DFT results

Ba_Bi in BiSbTe3 (P2/m) (an ordered alloy) was studied in r2SCAN+rVV10, where its Q_Bader(Ba), q = -1 equals 1.34 e. A top Ba atom (originally bonded to 7 F) carrying 2 I (the surface has 2 F fewer) on BaF2(111) (1.48 nm² cell) was studied in r2SCAN+rVV10 (remark: a state may be metastable), where its Bader atomic charge of Ba equals 1.64 e, its Σq_Bader over the ligands equals -1.56 e, its Δz of the Ba atom (positive outward) equals 0.03 Å, its shortest bond distance from the Ba atom to the surface equals 2.56 Å and its number of bonds still linking the Ba atom to the surface equals 5. Within r2SCAN, Ba_Al in ordered In0.25Al0.75P (P-43m) (an ordered alloy) (remark: this charge state isn't settled) is found to have a Q_Bader(Ba), q = +1 of 1.35 e.